1. Na2CaI4 (space group Cmmm), (110) surface: r2SCAN+rVV10 specific surface energy 0.22 J/m2
2. monoclinic SiTeS(100) surface (space group P21/c): r2SCAN+rVV10 specific surface energy 0.11 J/m2
3. orthorhombic CoFeB(112) surface (space group Ima2): r²SCAN specific surface energy 2.60 J/m2
4. CsH2AsO4 (space group Fdd2), (110) surface: r2SCAN+rVV10 specific surface energy 0.31 J/m2
5. orthorhombic Pd5Mn(010) surface (space group Cmmm): r²SCAN specific surface energy 1.63 J/m2
6. tetragonal La2CaSe4(112) surface (space group I-42d): r²SCAN specific surface energy 0.60 J/m2
7. tetragonal CuSbAs2(001) surface (space group I-42d): r2SCAN+rVV10 specific surface energy 0.63 J/m2
8. monoclinic CuHf3Si3(20-1) surface (space group C2/m): r²SCAN specific surface energy 1.88 J/m2
9. MgVO3 (space group Cmcm), (111) surface: r²SCAN specific surface energy 0.83 J/m2
10. C15 Pt2Ca(311) surface (space group Fd-3m): r²SCAN specific surface energy 1.42 J/m2
11. tetragonal Al2TeS2(110) surface (space group I41md): r²SCAN specific surface energy 0.55 J/m2
12. hexagonal Co2ThH6(0001) surface (space group P6/mmm): r²SCAN specific surface energy 1.73 J/m2
13. monoclinic NiHf2P(012) surface (space group P21/m), nonmagnetic calculation: r²SCAN specific surface energy 1.81 J/m2
14. tetragonal SnPb3Te4(001) surface (space group P4/mmm): r2SCAN+rVV10 specific surface energy 0.35 J/m2
15. orthorhombic B(102) surface (space group Pnnm): r²SCAN specific surface energy 2.58 J/m2
16. rhombohedral AlLu3O6(21-31) surface (space group R-3): PBEsol specific surface energy 1.40 J/m2
17. monoclinic BaSiP2(11-2) surface (space group C2/c): r²SCAN specific surface energy 0.72 J/m2
18. tetragonal Rh2CuO4(101) surface: r²SCAN specific surface energy 1.46 J/m2
19. Ti7Ni3 (space group P63mc), (30-31) surface, no spin: r²SCAN specific surface energy 2.03 J/m2
20. CaCu5-type Ni5La(30-31) surface (space group P6/mmm): r²SCAN specific surface energy 1.86 J/m2
21. orthorhombic AlPSe2S2(012) surface (space group P222): r²SCAN specific surface energy 0.21 J/m2
22. orthorhombic NiMnAs(112) surface (space group Pnma): r²SCAN specific surface energy 1.01 J/m2
23. monoclinic Fe13Ge2(11-1) surface (space group C2/m): r²SCAN specific surface energy 2.36 J/m2
24. cubic perovskite CoSrO3(211) surface: r²SCAN specific surface energy 0.88 J/m2